DFT results

aqueous peracetic acid oxidizing the Si-Si bond of the SiGe model cluster Si(OH)3-Si(SiH3)(GeH3)2 (3 additional explicit water molecules, 1 M etchant, stepwise oxidation) was studied in ωB97M-V/SMD//B3LYP-D4 (remark: this method missed its lab check), where its electronic energy of the pre-reaction complex with respect to the separated reactants equals -55.8 kJ/mol, its electronic energy of the first transition state (Si–O bond formation with hydrogen transfer) with respect to the isolated reactants equals 5.2 kJ/mol, its electronic energy of INT1 (adduct) relative to the isolated reactants equals -12.2 kJ/mol, its electronic energy of TS2 (H transfer) relative to the separated reactants equals -11.6 kJ/mol, its ΔE_el(separated reactants → adduct IM2) equals -31.3 kJ/mol and its electronic energy of the third transition state relative to the separated reactants (Si-O forms, Si-Si breaks, O-O breaks and H transfer) equals -4.4 kJ/mol.
Within ωB97M-V/SMD//B3LYP-D4, the breaking of the Si–N bond by aqueous H3PO4 plus H3O⁺ in a Si(OSiH3)2(NH2)-NHSiH3 cluster representing silicon oxynitride (3 additional explicit water molecules, 1 M preassociated etchant, associative pathway) (remark: this method missed its lab check) is found to have an electronic energy of the pre-reaction complex with respect to the separated reactants of -92.3 kJ/mol, an E_el(TS1, Si-O formation) − E_el(separated reactants) of -85.7 kJ/mol, an electronic energy of INT1 (adduct) relative to the isolated reactants of -107.8 kJ/mol, an electronic energy of TS2 (H transfer) relative to the separated reactants of -89.4 kJ/mol, a ΔE_el(separated reactants → adduct IM2) of -136.1 kJ/mol and a ΔE(TS3, Si–N cleavage) relative to isolated reactants of -107.1 kJ/mol.
Si–Si bond rupture in aqueous medium with HF as the etching species (silicon represented by the cluster Si(SiH3)(OH)2–SiH3) (extra explicit waters: 4, etchant: 1 M, mechanism: associative) was studied in ωB97M-V/SMD//B3LYP-D4 (remark: this method missed its lab check), where its electronic energy of the pre-reaction complex with respect to the separated reactants equals -43.5 kJ/mol, its E_el(TS1, Si-F formation) − E_el(separated reactants) equals -12.7 kJ/mol, its relative electronic energy of the adduct intermediate (separated reactants set to zero) equals -28.6 kJ/mol, its electronic energy of the second transition state relative to the separated reactants, Si-Si breaks and 2 H transfers equals 3.9 kJ/mol and its ΔE_elec of the product complex vs. separated reactants equals -171.4 kJ/mol.
Within ωB97M-V/SMD//B3LYP-D4, aqueous F⁻/NH4⁺ cleavage of the Ge–Ge bond in GeH(GeH3)2–GeH3, a cluster model for germanium (microsolvated by 3 additional H2O, c(preassociated etchant) = 1 mol/L, direct path without an adduct) (remark: this method missed its lab check) is found to have an electronic energy of the pre-reaction complex with respect to the separated reactants of -34.1 kJ/mol, a ΔE_elec(separated reactants → IM, bond cleaved, new group on the centre) of 91.1 kJ/mol, an electronic energy of transition state 2 with respect to the isolated reactants, Ge-O formation and H transfer of 117.4 kJ/mol and a ΔE_elec of the product complex vs. separated reactants of 19.3 kJ/mol.
the aqueous cleavage of the Si-O bond of Si(OSiH3)2(OH)-OH (a cluster model of SiO2) by HF with HCl (3 further explicit waters, etchant at 1 mol/L, its parts already together, associative path) was studied in ωB97M-V/SMD//B3LYP-D4 (remark: this method missed its lab check), where its electronic energy of the pre-reaction complex with respect to the separated reactants equals -46.8 kJ/mol, its electronic energy of the first transition structure (Si–F formation accompanied by 3 H transfers) measured from the reactants at infinite separation equals -11.2 kJ/mol, its relative electronic energy of the adduct intermediate (separated reactants set to zero) equals -63.1 kJ/mol, its ΔE(TS2, Si–O cleavage) relative to separated reactants equals -49.5 kJ/mol and its ΔE_elec of the product complex vs. separated reactants equals -77.4 kJ/mol.
the aqueous cleavage of the Al-As bond of Al(OH)2(H2O)-AsH2 (a cluster model of AlAs) by water (3 further explicit waters, in pure water, hydrolysis) was studied in ωB97M-V/SMD//B3LYP-D4 (remark: this method missed its lab check; includes the metal's uptake of water; the metal may hold too few waters), where its electronic energy of the pre-reaction complex with respect to the separated reactants equals -63.8 kJ/mol, its electronic energy of the first transition state relative to the separated reactants (Al-As breaks) equals -26.1 kJ/mol, its electronic energy of the intermediate relative to the separated reactants (with the bond broken and no new group other than water on the metal) equals -53.4 kJ/mol, its electronic energy of TS2 (H transfer) relative to the separated reactants equals -47.3 kJ/mol and its ΔE_elec of the product complex vs. separated reactants equals -117.2 kJ/mol.
Within ωB97M-V/SMD//B3LYP-D4, the cleavage of the Si–O bond by aqueous HF2⁻ in the Si(GeH3)3-OH cluster model of SiGe (extra explicit waters: 3, etchant: 1 M, mechanism: associative) (remark: this method missed its lab check) is found to have an electronic energy of the pre-reaction complex with respect to the separated reactants of -44.3 kJ/mol, an electronic energy of the first transition structure (Si–F formation accompanied by 2 H transfers) measured from the reactants at infinite separation of -8.1 kJ/mol, a relative electronic energy of the adduct intermediate (separated reactants set to zero) of -24.7 kJ/mol, an electronic energy of the second transition state (Si–O bond breaking with hydrogen transfer) with respect to the isolated reactants of -21.8 kJ/mol and a ΔE_elec of the product complex vs. separated reactants of -65.5 kJ/mol.
the aqueous oxidation of the Si-Si bond of SiH(SiH3)(OH)-SiH3 (a cluster model of silicon) by H2O2 with NH3 (3 further explicit waters, etchant at 1 mol/L, its parts already together, multistep oxidation) was studied in ωB97M-V/SMD//B3LYP-D4 (remark: this method missed its lab check), where its electronic energy of the pre-reaction complex with respect to the separated reactants equals -40.9 kJ/mol, its electronic energy of the first transition state (Si–O bond formation with hydrogen transfer) with respect to the isolated reactants equals -14.8 kJ/mol, its relative electronic energy of the adduct intermediate (separated reactants set to zero) equals -36.7 kJ/mol, its TS2 electronic energy relative to the reactant asymptote, concerted Si-O formation, Si-Si and O-O cleavage with H transfer equals -20.2 kJ/mol and its ΔE_elec of the product complex vs. separated reactants equals -574.9 kJ/mol.
Within ωB97M-V/SMD//B3LYP-D4, Si-Ge bond oxidation in an aqueous medium with H2O2 as the oxidizing agent (SiGe represented by a SiH2(GeH3)-GeH3 cluster) (4 additional explicit water molecules, 1 M etchant, single-step oxidation) (remark: this method missed its lab check) is found to have an electronic energy of the pre-reaction complex with respect to the separated reactants of -23.5 kJ/mol, an electronic energy of the transition state relative to the separated reactants (Si-O forms, Ge-O forms, Si-Ge breaks, O-O breaks and 4 H transfers) of 80.8 kJ/mol and a ΔE_elec of the product complex vs. separated reactants of -453.7 kJ/mol.